Task: estimate the RPBE//rev-vdW-DF2 result for the reaction Ru(CH2CHCHCH2)(PhEt)* → Ru(CH2CHCHCH)(PhEt)* + H* on Ru(10-15) precovered with 11.8 H per nm² (1.69 nm² cell, PhEt: ethylbenzene) (remark: the barrier may be too low, as DFT didn't follow the whole path).
Answer: apparent activation energy relative to the gas-phase reactant 0.73 eV

Q: What does rev-vdW-DF2 give for the transfer of one hydrogen atom from HCOOH* to the surface, leaving COOH*, on Mo(110) initially covered with 2.3 EtCp groups/nm² (cell cross-section 1.75 nm^2) (remark: this method missed its lab check on clean surfaces' barriers; the barrier may be far too high, as the path may not begin at the reactant's lowest pose; any barrier to entering the layer is left out)?
A: The apparent activation energy relative to the gas-phase reactant is -1.08 eV.

Task: estimate the optB88-vdW//rev-vdW-DF2 result for the reaction HCOOH* → CHOH* + O* on Ir(111) precovered with 2.5 Me-amd per nm² (1.61 nm² cell, Me-amd: N,N'-dimethylacetamidinate) (remark: the same calculation in rev-vdW-DF2 missed its lab check on clean surfaces' barriers; any barrier to entering the layer is left out).
Answer: apparent activation energy relative to the gas-phase reactant 0.08 eV